Calculated properties

crystal	symmetry	case	method	remark	isotropic part of the ²⁹Si hyperfine tensor [MHz]	anisotropic HF interaction constant b for ²⁹Si (defined by A∥ = a + 2b) [MHz]
4H-SiC	P63mc	Si on C's site next to Ti on Si's site, 4H polytype, charge +1, spin 1/2, on the quasi-cubic site of C and the quasi-cubic site of Si, about C3v symmetry, nucleus: Si with 4 C at 1.84 to 1.98 Å and 1 Ti at 2.57 Å, 4.62 Å from the atom with the most spin, mean of 3 alike	PBEsol on HSE06 geometries	the isotropic part lacks core polarization	-2.04	-3.13
diamond cubic Si	Fd-3m	Pt on Si's site next to S on Si's site, charge -1, spin 1/2, about Cs symmetry, nucleus: Si with 4 Si at 2.36 to 2.37 Å, 5.96 Å from the atom with the most spin, mean of 2 alike	r2SCAN on HSE06 geometries	this charge is never the stable one; the isotropic part lacks core polarization	-33.5	-3.94